Task: estimate the r2SCAN0 result for W4S5Se3 in Pm (Pm order with 25% unlike pairs) (remark: doubtful: it includes the strain energy of another functional's geometry).
Answer: E_rel (reference: Pm ordering, 45% unlike pairs) 5.141 meV/atom